DFT results

Q: What does HSE06+D3 give for Bi₂Cu₂Se₅ (P3̄m1)?
A: The density is 7.20 g/cm³.

Q: What does r2SCAN meta-GGA give for Rb₂AuBi (Cmcm)?
A: The density is 6.01 g/cm³, the energy above competing phases is -35 meV/atom and the cohesive energy is 2.31 eV/atom.

Task: estimate the r2SCAN meta-GGA result for TbFeO₃ (Pnma).
Answer: density 7.75 g/cm³ and energy above competing phases -7 meV/atom
As measured, TbFeO3 (Pnma) has a density of 7.657 g/cm³ (single crystal, X-ray density, X-ray diffraction).

Task: estimate the r2SCAN meta-GGA result for PtAlNbO6 (P312).
Answer: density 7.38 g/cm³, energy above competing phases 129 meV/atom and cohesive energy 5.78 eV/atom

Q: What does r2SCAN meta-GGA give for Rh4SnTe3 (P63/mmc)?
A: The density is 9.64 g/cm³, the energy above competing phases is 40 meV/atom, the cohesive energy is 4.37 eV/atom and the states at Fermi level is 0.61 per eV per atom.

Task: estimate the r2SCAN meta-GGA result for Ba₂In₂SnN₄ (P2₁/m).
Answer: density 5.28 g/cm³, energy above competing phases 32 meV/atom, cohesive energy 3.94 eV/atom and states at Fermi level 0.38 per eV per atom

Q: What does r2SCAN meta-GGA give for Ni₂RhPd₂ (R3̄m)?
A: The density is 10.82 g/cm³, the energy above competing phases is 35 meV/atom, the cohesive energy is 4.57 eV/atom and the states at Fermi level is 0.59 per eV per atom.

Q: What does r²SCAN+rVV10 give for InGa3S6 (Pc)?
A: The density is 3.83 g/cm³, the energy above competing phases is 13 meV/atom and the cohesive energy is 3.82 eV/atom.

Q: What does r²SCAN+rVV10 give for K₂TeSe₃ (P2₁/c)?
A: The density is 3.54 g/cm³, the energy above competing phases is 8 meV/atom and the cohesive energy is 2.90 eV/atom.

Task: estimate the r2SCAN meta-GGA result for Fe₇Co₃Al₁₀ (P2/m).
Answer: density 5.70 g/cm³ and energy above competing phases 35 meV/atom

Q: What does DFT (PBEsol) give for Heusler Pd2TiSn (Fm-3m)?
A: The density is 9.71 g/cm³, the energy above competing phases is 8 meV/atom and the states at Fermi level is 0.60 per eV per atom.

Task: estimate the r²SCAN+U+rVV10 result for V₂OCl₄ (P2).
Answer: density 2.96 g/cm³ and energy above competing phases 74 meV/atom

Q: What does r²SCAN+U give for FePtInO₅ (P1)?
A: The density is 8.25 g/cm³ and the energy above competing phases is 83 meV/atom.

Q: What does r²SCAN+U give for Y₃FeO₆ (Cmc2₁)?
A: The density is 5.22 g/cm³ and the energy above competing phases is 16 meV/atom.

Q: What does r2SCAN meta-GGA give for CaBe₅P₄ (P2₁/c)?
A: The density is 2.37 g/cm³, the energy above competing phases is 14 meV/atom and the cohesive energy is 4.04 eV/atom.

Task: estimate the r²SCAN+U result for BiNi₂ScO₆ (Pmc2₁).
Answer: density 7.35 g/cm³, energy above competing phases 85 meV/atom and states at Fermi level 0.21 per eV per atom